First-principles data

crystal  symmetry  system  functional  largest spin moment on one atom [μB]  largest orbital moment on one atom, in size [μB]
monoclinic Rb$_2$VF$_2$Cl$_4$ (110)  C2/m  5.6 Å thick  PBEsol+SOC  0.935  0.039